ordered PbS0.4Se0.4Te0.2 (#12) was studied in SOGGA (remark: doubtful: it includes the strain energy of another functional's geometry), where its formation energy equals -0.45 eV per atom.

Within SevenNet-l3i5 (machine-learned potential), CaFeIrGe2 (#119) is found to have a bulk modulus of 89 GPa.

WRu3FeSi5 (P4mm) was studied in r2SCAN meta-GGA, where its density equals 9.244 g/cm³, its mean distance to the nearest neighbour equals 2.500 Å, its lattice constant a equals 2.891 Å, its lattice constant c equals 14.69 Å and its mean distance from the Fe site to its 14 nearest neighbours equals 2.617 Å.

Within DFT (PBEsol), VTaGe (#139) (lattice fixed to that of HfTaGe) is found to have a density of states within about 0.2 eV of the Fermi level of 1.043 states/eV per atom, a spin polarisation near the Fermi level of 43.23 % and a largest spin moment on one atom of 0.594 μB.

Ba2BiTaO6 (R-3) (at 4 GPa) was studied in HSE06 hybrid DFT, where its volume equals 15.3 Å³ per atom.

GdY2Ag3In3 (#38) ((001) biaxial strain, ε = +0.5%) was studied in DFT (PBEsol), where its density of states within about 0.2 eV of the Fermi level equals 0.471 states/eV per atom, its spin polarisation near the Fermi level equals -7.31 %, its largest spin moment on one atom equals 6.813 μB, its energy relative to the unstrained cell equals 0.437 meV/atom and its mean in-plane stress, positive in tension equals 0.670 GPa.

Rh2AuGe (#225) was studied in r2SCAN meta-GGA, where its volume equals 14.8 Å³ per atom.

ordered Cd0.2Hg0.8Se0.6S0.2Te0.2 (#20) ((010) biaxial strain, ε = -2%) was studied in r2SCAN meta-GGA, where its lattice constant a equals 6.097 Å, its lattice constant b equals 31.70 Å, its lattice constant c equals 6.097 Å, its density equals 7.392 g/cm³, its mean distance to the nearest neighbour equals 2.628 Å and its shortest distance from Te to its first shell of neighbours equals 2.805 Å.

Within PET-OMat-S (machine-learned potential), YRu (P63/mmc) is found to have a lowest optical phonon at the zone centre (negative if imaginary) of 94.32 cm⁻¹.

Within DFT (PBEsol), MnCuGa2 (#123) is found to have a density of states within about 0.2 eV of the Fermi level of 0.399 states/eV per atom, a mean Fermi velocity of 4.827 10⁵ m/s, a spin polarisation near the Fermi level of 18.68 %, a shear modulus (Hill average) of 51.45 GPa, a Young's modulus (Hill average) of 136.9 GPa and an elastic constant C11 of 229.9 GPa.

Within DFT (PBEsol), RuRhNiCu (#35) is found to have a lattice constant a of 2.674 Å, a lattice constant b of 4.367 Å, a lattice constant c of 8.591 Å, a density of 10.80 g/cm³ and a mean distance to the nearest neighbour of 2.502 Å.

Within r2SCAN+D3(BJ), TaWS2Te2 (#156) (-3.6% (0001) biaxial strain, out-of-plane dimension fixed) is found to have a mean distance to the nearest neighbour of 2.568 Å, a shortest distance from S to its first shell of neighbours of 2.402 Å and a longest distance from S to its first shell of neighbours of 2.425 Å.